First-principles data

the reaction HN(CH3)2* → N(CH3)2* + H* on Mo(321)
functional: r²SCAN+rVV10//rev-vdW-DF2
remark: the same calculation in rev-vdW-DF2 missed its lab check
energy barrier for the surface reaction from the adsorbed initial state: 0.63 eV
apparent activation energy relative to the gas-phase reactant: -0.94 eV

gaseous SiS2, name: silicon disulfide
functional: ωB97M-V without VV10//ωB97X-D3(BJ)
remark: not checked against measurements
mean static electronic polarizability volume α′: 10.3 Å3

silicon at the coincidence-lattice interface of rhodium (111) with the aluminum-terminated (0001) face of α-phase Al2O3, one solute per 0.75 nm² of interface, lattice-matched at 3:1 surface cells with a 30° twist, mismatch strain of -2.2% and -2.2% taken up by Al2O3
functional: DFT-PBEsol
remark: not checked against measurements; an idealized interface, with no sites tried inside the Al2O3; the cell's two interfaces act on each other across the thin layer
solute segregation energy to the lowest-energy site from a substitutional site in bulk Rh (negative if bound): -0.41 eV

antiferrodistortive O3SrTi, titanium vacancy defect complexed with an oxygen vacancy defect (v_Ti–v_O), charge -1, spin 1/2, on the O site with 4 Sr and 2 Ti at a mean 2.49 Å, about C1 symmetry, nucleus: Ti with 6 O at 1.84 to 2.03 Å, 2.0 Å from the atom with the most spin
functional: PBEsol on HSE06 geometries
remark: this charge is never the stable one; some of the distortion may be the host's own
⁴⁷Ti isotropic hyperfine coupling constant: 3.63 MHz
titanium-47 axial hyperfine parameter b, defined by A∥ = a + 2b: -0.58 MHz
⁴⁷Ti QCC: -20.1 MHz
integrated spin magnetization in the atom's Voronoi volume: -0.026 electrons

the aqueous cleavage of the Si-O bond of SiF3-OSiH3 (a cluster model of SiO2) by HF2⁻, 3 further explicit waters, etchant at 1 mol/L, associative path
functional: DLPNO-CCSD(T)/CBS//B3LYP-D4 plus ωB97M-V/SMD solvation
remark: this method missed its lab check; the change with temperature is unreliable; rough, as its top isn't a saddle
common logarithm of the transition-state theory (TST) rate per bond per second in 1 molar etchant at 80 °C: 7.1

NMe3 adsorbed on α-quartz SiO2(0001) with 9.7 geminal silanols per nm², not dissociated, surface concentration 0.70E14 cm-2
functional: ωB97M-V//r²SCAN+rVV10
remark: the same calculation in r2SCAN+rVV10 missed its lab check
adsorption energy (negative if bound): -0.66 eV

amorphous multicomponent oxide with In, Ga and Zn cations in a mole ratio of 1:1:4, O atom (bonded to 3 Zn at 1.88 to 1.99 Å), quenched structure 4, no defects
functional: LAK on r²SCAN geometries
remark: such values missed their lab check; a learned potential made the glass
¹⁷O quadrupolar coupling constant C_Q: 3.90 MHz

adsorbate-free Ru (0001) facet, C atom (bonded to H, 2 C and Ru; one of 5 alike) of intact adsorbed RuCpEt(CO)2, adsorbate coverage of 0.99 per nm²
functional: r²SCAN ΔSCF on r²SCAN+rVV10 geometries
remark: its lab check passed, but had no case like this; at best metastable, as a reacted form is lower
binding energy of the C 1s photoemission line (zero at the Fermi level, calibrated using one measured line): 284.57 eV

bilayer of α-In2Se3-type Ga2S3 (fourfold side up) on α-In2Se3-type Ga2S3 (fourfold side down) in AbBcA BcAaB stacking, sites labeled bottom to top, uppercase for anions and lowercase for cations
functional: DFT (LDA)
remark: not checked against measurements
valence band maximum with respect to the top-surface vacuum level: -5.379 eV
E_C − E_vac,top: -3.784 eV

B adatom on Cu(111)
functional: r²SCAN+rVV10
shortest adatom–Cu bond length at the global-minimum site: 1.86 Å
z_ad − z_top(clean) at the lowest-energy site: 1.00 Å
Bader charge q in the most favorable site: -0.08 e
abs(m_s) of the adatom from Hirshfeld partitioning, lowest-energy adsorption site: 0.00 μB

amorphous InGaZnO4 of low density (5.24 g/cm³), O atom (bonded to 3 In; 3.54 Å from the defect) at an O vacancy holding one H (charge +1; as H on metal; the missing O was bonded to 1 In and 2 Zn; nearest metals Zn at 1.8 Å, In at 2.2 Å, Zn at 2.9 Å, Ga at 3.1 Å and Ga at 3.2 Å)
functional: HSE06 on r²SCAN geometries
remark: such values missed their lab check; a learned potential made the glass
¹⁷O quadrupolar coupling constant C_Q: 5.10 MHz

monoclinic HfO2, palladium-for-hafnium substitution (Pd_Hf)
functional: G0W0 from r²SCAN + r²SCAN relaxation energies
remark: less sure for a partly filled d or f shell; the host's gap may be too narrow; not converged with the cell's size; not checked against measurements
(2-/3-) level relative to the valence band maximum: 4.45 eV

SO2 on the Si(100)-(2×1):H surface, one H on every dimer atom, coverage 0.85 per nm², reacted: 1 of its O on 1 Si, its S on 1 Si, inserted into a surface bond, and in the surface 1 Si-Si bond opened
functional: ωB97M-V//r²SCAN+rVV10
remark: not checked against measurements; other products may be lower
ΔE_ads, reactive, from the gas phase (exothermic < 0): -0.83 eV

interstitial O in amorphous In-Ga-Zn oxide (In:Ga:Zn = 10:1:1), at a site where it rests at charge 0 as a peroxide ion, with O bonded to In at 2.28 Å, In at 2.28 Å, and O bonded to Ga at 1.92 Å, In at 2.23 Å, In at 2.60 Å
functional: DFT-r2SCAN
remark: a learned potential made the glass; not checked against measurements, and a related check on crystals missed; a single hole may be bound too weakly; one site in one model; includes a lasting rearrangement of the glass
(0/1-) level's depth below the conduction band minimum: 0.28 eV
(1-/2-) level's depth below the conduction band minimum: 0.66 eV
(0/1-) level relative to the valence band maximum: 0.76 eV
(1-/2-) level relative to the valence band maximum: 0.38 eV

beta-Ga2O3 (space group C2/m), iron-for-gallium substitution (Fe_Ga), octahedral Ga site, neutral, 5 unpaired electrons, 1e20 defects/cm³, 300 K, relaxation-time approximation
functional: HSE06 (partly with r²SCAN force constants) + T-matrix and Boltzmann transport
remark: the same calculation in r2SCAN missed its lab check; leaves out scattering by the defect's spin or reorientation; the change in the bonds probably reaches beyond the atoms calculated
phonon frequency at 50% cumulative lattice thermal conductivity: 2.3 THz
phonon mean free path Λ corresponding to a normalized cumulative thermal conductivity of 50%: 75 nm

the gas-phase dissociative ionization e⁻ + Mo(PhEt)(CO) → Mo(CO) + PhEt⁺ + 2 e⁻, PhEt: ethylbenzene
functional: r²SCAN-D4//ωB97X-D3(BJ)
remark: not checked against measurements; the double hybrid and the other functionals disagree
minimum energy thermochemically required for the reaction at 0 K: 11.00 eV

Al2Cu (space group I4/mcm), tin-for-aluminum substitution (Sn_Al), rich conditions defined by equilibrium with the elemental solids or by vacancy formation energies falling to zero, other intermetallic or compound phases disregarded
functional: RPBE on r²SCAN geometries
remark: not checked against measurements
solution energy of Sn under Cu-rich conditions, relative to bulk Sn: 0.33 eV
solution energy of Sn under Al-rich conditions, relative to bulk Sn: 0.56 eV

wurtzite GaN alloyed with B at 25% of the cation sites, zero stress, one Ga36B12N48 special quasirandom structure (SQS)
functional: DFT (LDA)
remark: not checked against measurements
piezoelectric coupling coefficient k_t^2: 0.0 %

β-Si3N4(0001) surface with 6.0 NH2/nm² and 6.0 NH/nm², reaction N-H* + SiH2I2 → N-SiHI2* + H2 (first ligand exchange), slab area 1.50 nm² per cell
functional: HSE06-D3(BJ)//r²SCAN+rVV10 with a ωB97M-V cluster correction
remark: not checked against measurements
energy of adsorption of the unreacted species (exothermic taken as negative): -0.81 eV
energy of the separated products relative to the separated reactants: -1.22 eV
ΔE_rxn from separated reactants to products still adsorbed on the surface: -1.29 eV
desorption energy of the gas-phase product: 0.07 eV

non-crystalline Si2N2O, reaction Si-N + HF → Si-F + H-N of one molecule with one Si-N bond, one bond chosen as representative, 1.75 Å long, coordination 4 N at the attacked Si and 3 Si at the leaving N, angles to the bond at that N 109° and 121°
functional: r²SCAN on r²SCAN+rVV10 geometries
remark: the same calculation in r2SCAN+rVV10 missed its lab check on reaction energies; a learned potential made the glass; the attacked bond doesn't fully break
reaction energy ΔE referenced to the isolated molecule and the bare glass, negative if favorable: 0.32 eV

amorphous indium gallium oxide (3:1 In:Ga) with one O replaced by N, site: O, original coordination: 2 Ga (1.93, 1.93 Å) + 1 In (2.13 Å), Fermi level: CBM, reference states: ½N2 and ½O2
functional: DFT-HSE06
remark: a learned potential made the glass; not checked against measurements, and a related check on crystals missed; a single hole may be bound too weakly; one site in one model
energy of formation for charge state 0: 4.51 eV

NH2/NH3-terminated AlN(0001) (3:1, one ligand on every top Al) after NH2-to-Br exchange at 9.0 sites/nm², 1.00 nm^2 surface supercell
functional: rev-vdW-DF2//r²SCAN+rVV10
remark: a rebuilt layer, which a real surface needn't reach; the polar slab has an unscreened field
surface-modification-induced change in vacuum level relative to the electrostatic potential at the slab center: 2.40 eV

amorphous multicomponent oxide with In, Ga and Zn cations in a mole ratio of 1:3:6, O atom (bonded to 2 Ga and 2 Zn at 1.90 to 2.21 Å), quenched structure 4, no defects
functional: HSE06 on r²SCAN geometries
remark: such values missed their lab check; a learned potential made the glass
¹⁷O quadrupolar coupling constant C_Q: 4.36 MHz

Fe atom inserted into amorphous SiO2, in charge state +1, mean value across supercells
functional: PBEsol on r²SCAN geometries
remark: the same calculation in r2SCAN missed its lab check; a learned potential made the glass
energy barrier to migrate 10 Å from the most stable site: 0.69 eV

near-interface regular oxygen atom, a-HfO2 on a-InGa3Zn2O8, 5.5 Å into the amorphous HfO2 from interface 2, total charge +1, reaction: O-H → H on another O, sought towards the channel's middle
functional: HSE06 + transition-state theory with a kT/h prefactor
remark: one path at one site in one model; not checked against measurements
common logarithm of the zero-point-corrected back-reaction rate in s⁻¹ at 125 °C: 4.2
common logarithm of the zero-point-corrected back-reaction rate in s⁻¹ at 400 °C: 8.0

NbI2 + I⁻ channel of DEA to gaseous NbI3
functional: r²SCAN-D4//ωB97X-D3(BJ)
remark: not checked against measurements
minimum energy thermochemically required for the reaction at 0 K: 0.02 eV

rs-MgO (16-f.u. supercell, 8 Mg replaced with Be), one SQS realization, zero-stress geometry, s.g. P1
functional: HSE06 on r²SCAN+rVV10 geometries
remark: not checked against measurements; the rock-salt cell is probably only metastable
computed band gap: 6.2 eV

SiF3I adsorbate on Ru/Si-terminated RuSi(110) in the CsCl structure
functional: detailed balance with unit sticking on r²SCAN+rVV10//rev-vdW-DF2
remark: the same calculation in rev-vdW-DF2 missed its lab check on binding energies
common logarithm of the desorption rate coefficient k_des in s⁻¹ at 200 °C: 10.3
common logarithm of the desorption rate coefficient k_des in s⁻¹ at 300 °C: 11.3
common logarithm of the desorption rate coefficient k_des in s⁻¹ at 400 °C: 11.9

ring-closed C(CH2CH3)(SiH)CHCHCHCH adsorbed on the silicon-terminated (111) face of CoSi2
functional: optB88-vdW//rev-vdW-DF2
remark: the same calculation in rev-vdW-DF2 missed its lab check
formation energy relative to CH4(g), SiH4(g) and H2(g): 5.88 eV

a-In-Ga-O (cation ratio In:Ga = 1:5), O atom (bonded to 1 In and 2 Ga; 3.48 Å from the defect) at an O vacancy holding one H (charge -1; as H on metal; the missing O was bonded to 3 Ga; nearest metals Ga at 1.9 Å, Ga at 2.0 Å, Ga at 2.6 Å, Ga at 3.2 Å and Ga at 3.4 Å)
functional: LAK on r²SCAN geometries
remark: such values missed their lab check; a learned potential made the glass; metals trap two of the electrons, and in HSE06 such forms are almost never as stable as charge +1
¹⁷O quadrupolar coupling constant C_Q: 5.08 MHz

amorphous multicomponent oxide with In, Ga and Zn cations in a mole ratio of 1:2:1, O vacancy (charge +1)
functional: LAK on r²SCAN geometries
remark: not checked against measurements; a learned potential made the glass; such forms are almost never the stable ones; some sites may ionize in a larger cell; some sites aren't minima in HSE06
standard deviation σ of the entire electron paramagnetic resonance spectrum due to indium, gallium and hydrogen hyperfine splittings, mean of 33 sites: 192.7 mT
rms width of the whole ESR spectrum from In, Ga and H hyperfine splittings (smallest of 33 sites): 18.8 mT
second-moment width √M_2 of the whole EPR spectrum from In, Ga and H hyperfine couplings (highest of 33 sites): 740.3 mT
site-to-site variability (1σ) of the overall EPR envelope width, taken as a standard deviation, from In, Ga and H hyperfine structure (33 sites): 188.3 mT

gas-phase dissociative ionization e⁻ + SiEt2 → SiEt + C2H5⁺ + 2 e⁻
functional: PBE0-D3(BJ)//ωB97X-D3(BJ)
remark: not checked against measurements
minimum energy thermochemically required for the reaction at 0 K: 11.02 eV